Computed values

Calculations on AgYO2 (space group R-3m) with r2SCAN meta-GGA yield an elastic constant (C11) of 179 GPa, an elastic constant (C12) of 62.3 GPa, an elastic constant (C13) of 78.8 GPa, an elastic constant (C33) of 265 GPa, an elastic constant (C44) of 9.6 GPa and an elastic constant (C14) of -1.2 GPa. With r2SCAN meta-GGA, we obtain for Pb2PdSe2O6Cl2 (space group P21/c) an elastic constant (C46) of 2.3 GPa. Calculations on BaSrAgAu (space group Amm2) with r2SCAN meta-GGA yield an elastic constant (C44) of 15.6 GPa, an elastic constant (C55) of 17.9 GPa and an elastic constant (C66) of 15.7 GPa. With r2SCAN+rVV10, we obtain for C12H12N2O2S (space group P-1) an elastic constant (C44) of 9.5 GPa, an elastic constant (C55) of 8.2 GPa, an elastic constant (C66) of 3.4 GPa, an elastic constant (C14) of 0.7 GPa, an elastic constant (C15) of -1.6 GPa and an elastic constant (C16) of 0.3 GPa. With r2SCAN meta-GGA, we obtain for Lu2(CN2)3 (lutetium carbodiimide) (space group R32) an elastic constant (C11) of 91.7 GPa, an elastic constant (C12) of 56.5 GPa, an elastic constant (C13) of 85.9 GPa, an elastic constant (C33) of 309 GPa, an elastic constant (C44) of 28.8 GPa and an elastic constant (C14) of -1.5 GPa. With r2SCAN+U, we obtain for SrCoO3 (strontium cobaltate) (space group C2/c) (remark: elastically unstable) an elastic constant (C44) of -5.6 GPa, an elastic constant (C55) of 37.5 GPa, an elastic constant (C66) of 57.8 GPa, an elastic constant (C15) of 18.6 GPa, an elastic constant (C25) of 7.8 GPa and an elastic constant (C35) of 10.5 GPa. With r2SCAN meta-GGA, we obtain for Bi2ZnPt7P2 (space group I4/mmm) an elastic constant (C11) of 214 GPa, an elastic constant (C12) of 132 GPa, an elastic constant (C13) of 111 GPa, an elastic constant (C33) of 224 GPa, an elastic constant (C44) of 37.9 GPa and an elastic constant (C66) of 93.0 GPa. Calculations on ZnS2 (zinc disulfide) (space group Pa-3) with r2SCAN meta-GGA yield an elastic constant (C11) of 117 GPa, an elastic constant (C12) of 62.5 GPa and an elastic constant (C44) of 53.4 GPa. Calculations on LiAl2(OH)6Cl layered double hydroxide with r2SCAN+rVV10 yield an elastic constant (C11) of 145 GPa, an elastic constant (C12) of 38.0 GPa, an elastic constant (C13) of 19.8 GPa, an elastic constant (C33) of 66.7 GPa and an elastic constant (C44) of 10.2 GPa. With r2SCAN+U, we obtain for Ni2Mn3FeP6O24 (space group P1) an elastic constant (C44) of 63.0 GPa, an elastic constant (C55) of 43.2 GPa, an elastic constant (C66) of 45.4 GPa, an elastic constant (C14) of 7.2 GPa, an elastic constant (C15) of -17.0 GPa and an elastic constant (C16) of 10.5 GPa. Calculations on BiAgP2S6 (space group P-1) with r2SCAN+rVV10 yield an elastic constant (C45) of 0.4 GPa, an elastic constant (C46) of -2.2 GPa and an elastic constant (C56) of 7.5 GPa. Calculations on BaGeS3 (space group P21/c) with r2SCAN+rVV10 yield an elastic constant (C44) of 14.6 GPa, an elastic constant (C55) of 12.4 GPa, an elastic constant (C66) of 15.1 GPa, an elastic constant (C15) of -10.4 GPa, an elastic constant (C25) of 2.4 GPa and an elastic constant (C35) of 8.5 GPa. Calculations on Zr4C2ON (space group P2/m) with r2SCAN meta-GGA yield an elastic constant (C44) of 160 GPa, an elastic constant (C55) of 161 GPa, an elastic constant (C66) of 154 GPa, an elastic constant (C15) of -17.6 GPa, an elastic constant (C25) of 17.1 GPa and an elastic constant (C35) of 2.7 GPa. With r2SCAN meta-GGA, we obtain for Sn2PdSr2 (space group C2/m) an elastic constant (C44) of 30.5 GPa, an elastic constant (C55) of 24.7 GPa, an elastic constant (C66) of 21.7 GPa, an elastic constant (C15) of -6.2 GPa, an elastic constant (C25) of 8.2 GPa and an elastic constant (C35) of -3.4 GPa. Calculations on CuLaSrSe3 (space group Cmcm) with r2SCAN+rVV10 yield an elastic constant (C44) of 0.5 GPa, an elastic constant (C55) of 30.1 GPa and an elastic constant (C66) of 36.8 GPa. Calculations on CuRh2V (space group Pmmn) with r2SCAN meta-GGA yield an elastic constant (C11) of 407 GPa, an elastic constant (C12) of 177 GPa, an elastic constant (C13) of 156 GPa, an elastic constant (C22) of 305 GPa, an elastic constant (C23) of 239 GPa and an elastic constant (C33) of 345 GPa. With r2SCAN meta-GGA, we obtain for Sn2InFe3 (space group P6/mmm) an elastic constant (C11) of 191 GPa, an elastic constant (C12) of 69.5 GPa, an elastic constant (C13) of 37.0 GPa, an elastic constant (C33) of 215 GPa and an elastic constant (C44) of 46.9 GPa. With r2SCAN meta-GGA, we obtain for ordered Hf0.5Ti0.5C (space group R-3m) an elastic constant (C11) of 501 GPa, an elastic constant (C12) of 123 GPa, an elastic constant (C13) of 127 GPa, an elastic constant (C33) of 494 GPa, an elastic constant (C44) of 191 GPa and an elastic constant (C14) of 3.0 GPa. With r2SCAN+rVV10, we obtain for C6H7BrO4 (space group P-1) an elastic constant (C45) of 2.1 GPa, an elastic constant (C46) of -0.9 GPa and an elastic constant (C56) of -1.2 GPa. With r2SCAN+rVV10, we obtain for SnCrSe4 (space group C2/m) an elastic constant (C44) of 30.1 GPa, an elastic constant (C55) of 11.3 GPa, an elastic constant (C66) of 6.1 GPa, an elastic constant (C15) of 0.0 GPa, an elastic constant (C25) of -0.9 GPa and an elastic constant (C35) of -11.0 GPa. Calculations on Al3Ga2Y2 (space group C2/m) with r2SCAN meta-GGA yield an elastic constant (C46) of 2.4 GPa. With r2SCAN+rVV10, we obtain for C6H8GdNO9S (space group P-1) an elastic constant (C24) of 1.9 GPa, an elastic constant (C25) of -0.7 GPa, an elastic constant (C26) of -4.6 GPa, an elastic constant (C34) of 5.3 GPa, an elastic constant (C35) of 0.3 GPa and an elastic constant (C36) of -1.1 GPa. With r2SCAN meta-GGA, we obtain for ScZrCu (space group Fmmm) an elastic constant (C44) of 24.6 GPa, an elastic constant (C55) of 49.1 GPa and an elastic constant (C66) of 37.5 GPa. With r2SCAN meta-GGA, we obtain for Au2Pd2Hf (space group C2/m) an elastic constant (C46) of 2.5 GPa.